First-principles data

Cs3Y2N9H18 [R-3c, rhombohedral] by r2SCAN (remark: has imaginary modes) -> largest imaginary phonon frequency -225 cm-1, upper limit of the phonon spectrum 3555 cm-1
AlCuKF6 [Pnma, orthorhombic] by r2SCAN (remark: has imaginary modes) -> largest imaginary phonon frequency -25 cm-1, upper limit of the phonon spectrum 708 cm-1, highest LO phonon frequency at Γ 708 cm-1
CaV4O8 [C2/m] by r2SCAN+U (remark: has imaginary modes) -> largest imaginary phonon frequency -136 cm-1, upper limit of the phonon spectrum 715 cm-1, highest LO phonon frequency at Γ 715 cm-1
BiTaO4 (bismuth tantalate) [Pnc2, orthorhombic] by r2SCAN (remark: has imaginary modes) -> largest imaginary phonon frequency -58 cm-1, upper limit of the phonon spectrum 820 cm-1
RhAlLa2O6 [Fm-3m, cubic] by r2SCAN (remark: has imaginary modes) -> largest imaginary phonon frequency -212 cm-1, upper limit of the phonon spectrum 825 cm-1
BaMoN3 [C2/m] by r2SCAN (remark: has imaginary modes) -> largest imaginary phonon frequency -32 cm-1, upper limit of the phonon spectrum 1235 cm-1
Sn2BaO3 [Imma, orthorhombic] by r2SCAN (remark: has imaginary modes) -> largest imaginary phonon frequency -93 cm-1, upper limit of the phonon spectrum 677 cm-1, highest LO phonon frequency at Γ 677 cm-1
CrMgLa2O6 [C2/m, monoclinic] by r2SCAN+U (remark: has imaginary modes) -> largest imaginary phonon frequency -57 cm-1, upper limit of the phonon spectrum 733 cm-1
PbTiO3 (lead titanate) [P2_1/m, monoclinic] by r2SCAN+rVV10 (remark: has imaginary modes) -> largest imaginary phonon frequency -80 cm-1, upper limit of the phonon spectrum 796 cm-1, highest LO phonon frequency at Γ 780 cm-1
Cu3AsO4 [P-43m, cubic] by r2SCAN (remark: has imaginary modes) -> largest imaginary phonon frequency -122 cm-1
ScVF6 [Fm-3m] by r2SCAN+U (remark: has imaginary modes) -> largest imaginary phonon frequency -36 cm-1, upper limit of the phonon spectrum 689 cm-1, highest LO phonon frequency at Γ 689 cm-1
Bi2CoFeO6 [P4mm] by r2SCAN+U (remark: has imaginary modes) -> largest imaginary phonon frequency -31 cm-1, upper limit of the phonon spectrum 746 cm-1, highest LO phonon frequency at Γ 745 cm-1
orthorhombic perovskite barium metaplumbate by r2SCAN (remark: has imaginary modes) -> largest imaginary phonon frequency -33 cm-1
IrGaSr2O6 [C2/m, monoclinic] by r2SCAN (remark: has imaginary modes) -> largest imaginary phonon frequency -99 cm-1
TaZrMnO6 [P4_2nm, tetragonal] by r2SCAN+U (remark: has imaginary modes) -> largest imaginary phonon frequency -124 cm-1, upper limit of the phonon spectrum 807 cm-1
CrAg2Se2F [Pmmn, orthorhombic] by r2SCAN (remark: has imaginary modes) -> largest imaginary phonon frequency -37 cm-1
Y3Ag3ZrTe8 [R-3m] by r2SCAN+rVV10 (remark: has imaginary modes) -> largest imaginary phonon frequency -30 cm-1, upper limit of the phonon spectrum 197 cm-1, highest LO phonon frequency at Γ 197 cm-1
BiTeO3F [P2_1/m, monoclinic] by r2SCAN (remark: has imaginary modes) -> largest imaginary phonon frequency -42 cm-1, upper limit of the phonon spectrum 811 cm-1, highest LO phonon frequency at Γ 805 cm-1
MnCaF6 [C2/m, monoclinic] by r2SCAN+U (remark: has imaginary modes) -> largest imaginary phonon frequency -38 cm-1, upper limit of the phonon spectrum 710 cm-1, highest LO phonon frequency at Γ 707 cm-1
Ag2YF6 [C2/m, monoclinic] by r2SCAN (remark: has imaginary modes) -> largest imaginary phonon frequency -31 cm-1, upper limit of the phonon spectrum 446 cm-1
NiLa4O8 [Cmmm, orthorhombic] by r2SCAN+U (remark: has imaginary modes) -> largest imaginary phonon frequency -130 cm-1, upper limit of the phonon spectrum 709 cm-1, highest LO phonon frequency at Γ 697 cm-1
Ge3Se4 [C2/m, monoclinic] by r2SCAN (remark: has imaginary modes) -> largest imaginary phonon frequency -50 cm-1, upper limit of the phonon spectrum 242 cm-1
TiS2 (titanium disulfide) [R-3m, rhombohedral] by r2SCAN+rVV10 (remark: has imaginary modes) -> largest imaginary phonon frequency -53 cm-1
MnAgTeO6 [P-31c, trigonal] by r2SCAN (remark: has imaginary modes) -> largest imaginary phonon frequency -82 cm-1